{"formula": "MoF3", "sg": "Cmcm", "case": "(110) surface", "xc": "r2SCAN+U", "remark": "may be polar", "surface energy [J/m2]": 1.12}
{"formula": "monoclinic Ni3CuCd4Zn4", "sg": "Pm", "xc": "the RPA on the bulk modulus (on r2SCAN's orbitals)", "bulk modulus by the RPA [GPa]": 106}
{"formula": "cubic Zr3TiMnRuO", "sg": "F-43m", "xc": "DFT-r2SCAN", "volume [Å³/atom]": 16.1}
{"formula": "rhombohedral iron orthosilicate", "sg": "R3m", "xc": "DFT-r2SCAN", "bulk modulus [GPa]": 207, "experimental value": "Fe2SiO4 (ringwoodite (spinel), Fd-3m): bulk modulus = 207 GPa (anhydrous, from compression, K' fixed at 4.8)"}
{"formula": "orthorhombic MgGa2", "sg": "Immm", "case": "spin-unpolarized", "xc": "DFT-r2SCAN", "energy of formation [eV/atom]": -0.04, "experimental value": "MgGa2 (phase not stated): formation enthalpy = -34.2 kJ/mol (referred to solid Mg and solid Ga)"}
{"formula": "tetragonal Al2VO4", "sg": "I-42d", "case": "gap: HSE06, wavelength: 589, thickness: 500", "xc": "r2SCAN with independent particles and HSE06's gap", "absorption coefficient at 589 nm [per μm]": 0.00, "limiting solar efficiency of a film 500 nm thick [%]": 2.7, "electronic permittivity by independent particles": 3.67}
{"formula": "Mn3MoN4", "sg": "I-42m", "xc": "DFT-HSE06", "theoretical least direct gap [eV]": 1.71}
{"formula": "YRh2Si2", "sg": "P4/nmm", "case": "no spin", "xc": "DFT-r2SCAN", "energy of formation [eV/atom]": -1.13}